Computed values

Q: What does DFT (LDA) give for Si (elemental silicon) (C2/m)?
A: The vt (polycrystal) is 4.956 km s⁻¹ and the θD from elastic constants is 599.4 K.
In the lab, Si (Fd-3m) shows a Debye temperature of 640 K (bulk value). In the lab, Si (cubic, Fd-3m) shows a transverse speed of sound of 5.344 km/s (0 K).